DFT results

According to DFT (r2SCAN), BaZn2Si2O7 (Cmcm) (+1.5% shear strain between [100] and [001]) has a mean electron mass of 0.42 electron masses. According to hybrid DFT (HSE06), Mn2Ni4PtPd (Pmmm) (remark: doubtful: it relaxed to a cell whose proportions differ from the given one's by over 8%) has a density of states within about 0.2 eV of the Fermi level of 0.306 states/eV per atom, a spin polarisation near the Fermi level of -13.27 % and a largest spin moment on one atom of 4.237 μB. At the vdW-DF-cx level, Li2HCl (R-3m) (+1% biaxial strain in the (0001) plane) shows a hole mass (harmonic mean over directions) of 0.843 m_e, an energy relative to the unstrained cell of 0.604 meV/atom and a mean in-plane stress, positive in tension of 0.812 GPa. At the PET-OMAD-S (machine-learned potential) level, CuGeSe2 (R-3m) shows an elastic constant C44 of 33.25 GPa, a Poisson's ratio (Hill average) of 0.342, a longitudinal speed of sound in a polycrystal of 4.205 km/s, a transverse speed of sound in a polycrystal of 2.060 km/s and an elastic Debye temperature of 261.0 K.